{"compound": "electron-induced cleavage of a free SnCl(NH2)2 molecule into neutral SnCl(NH2), the NH2⁺ fragment ion and 2 outgoing electrons", "method": "CCSD(T)//ωB97X-D3(BJ)", "remark": "not checked against measurements", "thermochemical reaction threshold ΔE(0 K) [eV]": 12.28}
{"compound": "SnCl2⁻ formation through loss of neutral OH in DEA to gaseous SnCl2(OH)", "method": "ωB97M-V//ωB97X-D3(BJ)", "remark": "not checked against measurements", "thermochemical reaction threshold ΔE(0 K) [eV]": 0.24}
{"compound": "electron-induced cleavage of a free Si2HCl5 molecule into neutral SiCl3, the SiHCl2⁺ fragment ion and 2 outgoing electrons", "system": "parent molecule: pentachlorodisilane", "method": "ωB97M-V//ωB97X-D3(BJ)", "remark": "not checked against measurements", "thermochemical reaction threshold ΔE(0 K) [eV]": 11.00}
{"compound": "gas-phase dissociative ionization e⁻ + SnMe2(OH)2 → SnMe(OH)2⁺ + CH3 + 2 e⁻", "method": "PBE0-D3(BJ)//ωB97X-D3(BJ)", "remark": "not checked against measurements", "thermochemical reaction threshold ΔE(0 K) [eV]": 10.01}
{"compound": "the gas-phase ion-pair formation e⁻ + SnH2Me2 → SnH2Me⁺ + CH3⁻ + e⁻", "method": "CCSD(T)//ωB97X-D3(BJ)", "remark": "not checked against measurements", "thermochemical reaction threshold ΔE(0 K) [eV]": 10.04}
{"compound": "H-loss channel forming SnH2Br⁻ in DEA to gaseous SnH3Br", "method": "PBE0-D3(BJ)//ωB97X-D3(BJ)", "remark": "not checked against measurements", "thermochemical reaction threshold ΔE(0 K) [eV]": 0.46}
{"compound": "I-loss channel forming TiI2⁻ in DEA to gaseous TiI3", "method": "CCSD(T)//ωB97X-D3(BJ)", "remark": "not checked against measurements; some of this molecule's thresholds have a large triples correction; a ground state's spin is unsure", "thermochemical reaction threshold ΔE(0 K) [eV]": 1.41}
{"compound": "polar dissociation of an isolated FeI2(CO)3 molecule to FeI(CO)3⁺ and I⁻ by electron impact", "method": "r2SCAN-D4//ωB97X-D3(BJ)", "remark": "not checked against measurements; a ground state's spin is unsure", "thermochemical reaction threshold ΔE(0 K) [eV]": 6.89}